Task: estimate the PET-MAD-S 1.6 (machine-learned potential) result for the neutral H$_\text{i}$ defect in BaPd$_{2}$Bi$_{3}$ (R$\bar{3}$m, No. 166) (24-atom cell, from the pure elements).
Answer: E$_{f}$ 1.4 eV

Task: estimate the PBEsol result for a neutral Ba interstitial in BaAlGe (P63/mmc) (48-atom cell, from the pure elements).
Answer: E$_{f}$ 1.5 eV